[ωB97M-V//ωB97X-D3(BJ)] dissociative electron ionisation of an isolated ZrCl2Br molecule giving neutral ZrCl2, Br⁺ and 2 outgoing electrons (remark: not checked against measurements): thermodynamic energy threshold E_thr at 0 K = 16.23 eV
[optB88-vdW//r2SCAN+rVV10] Ru(0001) (clean surface), reaction [C2H5O]* + Ru(dmbd)(CO)3 → [C2H5O]Ru(dmbd)(CO)2* + CO (Ru(dmbd)(CO)3 = tricarbonyl(2,3-dimethylbutadiene)ruthenium) at a full inhibitor layer of ethanol (bound by EtOH → C2H5O* + ½ H2; 5.7 per nm²), less one molecule per cell,, slab cell with a surface area of 1.57 nm² (remark: not checked against measurements; the top may be a constrained point on the way into the layer): transition-state energy referenced to the reactants at infinite separation = 0.61 eV
[B3LYP-D4/C-PCM with 12 explicit outer waters] aqueous [Cu(C2O4)(H2O)4], octahedral, doublet, ligand bound by 2 carboxyl O; ligand, in any protonation state: oxalate: mean copper–carboxyl oxygen bond length = 1.994 Å, average Cu–O distance to the coordinated water molecules = 2.210 Å, number of solute–outer water hydrogen bonds with the solute as donor = 7, number of H-bonds accepted from outer-shell waters = 5
[r2SCAN meta-GGA] underdense amorphous InGaZnO4 of density 5.24 g/cm³, O atom (bonded to 2 Ga and 1 Zn; 3.86 Å from the defect) at an O vacancy holding two H (charge +2; as one H on metal and a hydroxyl; the missing O was bonded to 2 Ga and 1 Zn; nearest metals Ga at 1.8 Å, Zn at 2.0 Å, Ga at 2.7 Å, Zn at 3.1 Å and Zn at 3.6 Å) (remark: such values missed their lab check; a learned potential made the glass): nuclear quadrupole coupling constant C_Q of ¹⁷O = 5.23 MHz, quadrupolar asymmetry parameter η_Q = 0.20
[HSE06 hybrid DFT] monoclinic HfO2 [P21/c], Se on O's site, on the O site with 4 Hf neighbours at a mean 2.20 Å, net spin 0 μB at charge +6 and 1 μB at charge +5, in a metastable form at charge +6 (remark: it has rearranged away from the named sites; one charge is never the lowest (negative U); an unsure charge correction; the host also self-traps holes; such energies were too low in their lab check): optical ionization energy (vertical) for hole detrapping from charge +6 = 3.77 eV
[PBEsol + Boltzmann transport] AlB2 [P6/mmm, #191] (remark: the same calculation in r2SCAN missed its lab check): electron-phonon resistivity at 373 K along [100] = 5.51 μΩ-cm, phonon-limited electrical resistivity along c at 373 K = 4.73 μΩ-cm, direction-averaged phonon-limited resistivity at 373 K = 5.23 μΩ-cm
[RPBE//rev-vdW-DF2] cleavage of fluorine from surface-bound SiFCH3, with SiCH3 and F both staying adsorbed, on tetragonal WSi2(112) terminated by silicon (remark: the surface itself rearranges): reaction barrier measured from the adsorbed reactant = 0.68 eV
[r2SCAN meta-GGA] amorphous In-Ga-Zn-O (In:Ga:Zn = 1:1:4), In atom (neighbours O at 2.10, 2.11, 2.12, 2.12 and 2.18 Å; nearest metal Zn at 2.98 Å; 4.72 Å from the defect) at an O vacancy (charge +1; the missing O was bonded to 4 Zn; nearest metals Zn at 1.8 Å, Zn at 1.9 Å, Zn at 2.0 Å, Zn at 3.0 Å and Zn at 3.3 Å) (remark: not checked against measurements; a learned potential made the glass; it may ionize in a larger cell; this method's Ga and In couplings were 30 to 70% too small in two measured radicals; the isotropic part lacks core polarization; this form is never the stable one in HSE06): ¹¹⁵In isotropic hyperfine coupling constant = 173 MHz, smallest-magnitude principal value of the ¹¹⁵In hyperfine tensor = 172 MHz, intermediate-magnitude principal value of the ¹¹⁵In hyperfine tensor = 173 MHz, largest-magnitude eigenvalue of the In-115 hyperfine matrix = 176 MHz
[transition-state theory on r2SCAN+rVV10] methylated a-SiO2 (SiOCH model) with 2.8 Si-CH3 and 1.4 OH per nm², reaction O-H* + SiH3Cl → O-SiH3* + HCl, A = 1.45 nm², P = 10 Pa (remark: not checked against measurements; one patch of a glass that a learned potential made; the slab may have a lower form): E_A (Arrhenius) for volatile product desorption at 250 °C = 0.17 eV, log10 A (s⁻¹) for desorption of the gaseous product at 250 °C = 14.6, log10 k_des (k_des in s⁻¹) for the gaseous product at 250 °C = 13.0
[LC-ωPBE-D3(BJ)/SMD//B3LYP-D4] the aqueous cleavage of the Si-O bond of Si(OH)2F-OSiH3 (a cluster model of SiO2) by acetic acid, 3 further explicit waters, etchant at 1 mol/L, associative path (remark: this method missed its lab check): ΔG‡ at 25 °C (maximum rise in G from the reactants or any prior minimum) = 82.7 kJ/mol, log10 k (Eyring, per bond, k in s⁻¹, 25 °C, 1 M etchant) = -1.7
[r2SCAN+rVV10] Hf0.5Zr0.5O2:Gd (Pca2₁, 6.25% cation-site substitution, 1.56% of O sites vacant for charge balance), (111) film under +2% biaxial strain, one quasirandom Hf15Zr15Gd2O63 supercell, lowest of the unconstrained polarization-reversal paths found, 32 f.u. reversed (remark: not checked against measurements): ferroelectric switching barrier = 19.3 meV per formula unit
[r2SCAN+rVV10] polar orthorhombic (Pca21) ZrO2 with Ce on 6.25% of the cation sites, (111) film at -2% biaxial strain, one quasi-random Zr30Ce2O64 cell, uniform polarization reversal through the tetragonal structure (remark: not checked against measurements): ferroelectric switching barrier = 32.2 meV per formula unit, ΔE(reversed − initial), same dopant site occupancy = 7.5 meV per formula unit, half the switched polarization along c = 55.0 μC cm⁻², spontaneous polarisation normal to the film surface, P_s,⊥ = 32.8 μC cm⁻²